{"formula": "triclinic C14H22Cu3O16S2", "sg": "P-1", "xc": "r2SCAN+rVV10", "copper 3d occupation number per atom": 9.2, "DOS-weighted average of E − E_VBM over occupied Cu 3d states [eV]": -2.09, "hydrogen 1s occupation number per atom": 0.5, "DOS-weighted average of E − E_VBM over occupied H 1s states [eV]": -6.49, "carbon 2p occupation number per atom": 2.7, "DOS-weighted average of E − E_VBM over occupied C 2p states [eV]": -5.24}
{"formula": "tetragonal YRh2In", "sg": "P4/mmm", "xc": "r²SCAN", "main component Vzz of the EFG tensor at Y [×10²¹ V/m²]": 1.92, "ηQ(Y)": 0.00, "main component Vzz of the EFG tensor at Rh [×10²¹ V/m²]": -5.78, "ηQ(Rh)": 0.16, "main component Vzz of the EFG tensor at In [×10²¹ V/m²]": 4.39, "ηQ(In)": 0.00}
{"formula": "rhombohedral K2AgGa3F12", "sg": "R-3m", "xc": "r²SCAN", "potassium 3p occupation number per atom": 6.0, "DOS-weighted average of E − E_VBM over occupied K 3p states [eV]": -11.83, "silver 4d occupation number per atom": 10, "DOS-weighted average of E − E_VBM over occupied Ag 4d states [eV]": -0.47, "gallium 4s occupation number per atom": 0.4, "DOS-weighted average of E − E_VBM over occupied Ga 4s states [eV]": -7.58}
{"formula": "Ag2Pb2US6", "sg": "C2/m", "xc": "r2SCAN+rVV10", "hole effective mass along c [m_0]": 0.55, "m*h,b [m_0]": 1.1, "effective mass of holes normal to the (100) plane [m_0]": 1.2}
{"formula": "orthorhombic RbBa2USe5", "sg": "Immm", "xc": "r2SCAN+rVV10 shifted to the HSE06 gap", "theoretical optical absorption onset relative to Eg [eV]": 0.12, "direct absorption edge (α = 10 μm⁻¹) [eV]": 2.26, "linear absorption coefficient (direct transitions, 589 nm) [per μm]": 2.6, "ideal solar cell efficiency for a 0.5 μm thick absorber with direct absorption only [%]": 24.9}
{"formula": "LaZnSb", "sg": "P3m1", "xc": "r2SCAN+rVV10", "reflectance (λ = 450 nm) [%]": 41, "reflectance (λ = 550 nm) [%]": 43, "reflectance (λ = 633 nm) [%]": 48, "reflectance (λ = 650 nm) [%]": 49}
{"formula": "BaAl(BO3)F2", "sg": "P-62c", "xc": "r²SCAN", "size of the Al NMR quadrupolar coupling CQ [MHz]": 5.48, "highest ν_NQR(Al) [MHz]": 1.65, "main component Vzz of the EFG tensor at B [×10²¹ V/m²]": 2.56, "ηQ(B)": 0.00, "size of the B NMR quadrupolar coupling CQ [MHz]": 2.51, "highest ν_NQR(B) [MHz]": 1.26}
{"formula": "triclinic Nb4Ru5Ir", "sg": "P-1", "case": "Mössbauer hyperfine parameters of 99Ru", "xc": "r²SCAN", "average isomer shift relative to Ru metal [mm/s]": -0.01}
{"formula": "Li5URh6", "sg": "Cmmm", "xc": "r²SCAN", "g(EF) [per eV per atom]": 0.47}
{"formula": "monoclinic CH9Cl2N5", "sg": "P2_1/c", "xc": "r2SCAN+rVV10", "m*_DOS (electrons) [m_0]": 4.2, "effective density of states in the conduction band at 300 K [per cm³]": 2.2e+20, "gap to the next-higher conduction band [eV]": 0.00, "hole effective mass mp* [m_0]": 12, "density of states effective mass of holes [m_0]": 11, "NV (300 K) [per cm³]": 9.7e+20}
{"formula": "orthorhombic Cu5Al", "sg": "Cmmm", "xc": "r²SCAN", "E_f [eV atom⁻¹]": -0.1}
{"formula": "TmNi4Au", "sg": "F-43m", "case": "197Au Mössbauer spectrum", "xc": "r²SCAN", "Au Mössbauer ΔEQ [mm/s]": 0.00}
{"formula": "cubic Ag3Te", "sg": "Pm-3m", "xc": "r²SCAN", "Ag–Ag nearest-neighbor distance [Å]": 3.05, "distance between the nearest silver and tellurium atoms [Å]": 3.05}
{"formula": "rhombohedral Sr3Os2O9", "sg": "R-3m", "xc": "r²SCAN", "magnetic moment [Bohr magnetons per atom]": 0.0}
{"formula": "Fe7Co4Ga", "sg": "P-1", "xc": "r²SCAN", "main component Vzz of the EFG tensor at Ga [×10²¹ V/m²]": 1.48, "ηQ(Ga)": 0.78, "size of the Ga NMR quadrupolar coupling CQ [MHz]": 6.10, "highest ν_NQR(Ga) [MHz]": 3.35}
{"formula": "KNi4(PO4)3", "sg": "Pnnm", "xc": "r2SCAN+U", "electron effective mass [m_0]": 15.00}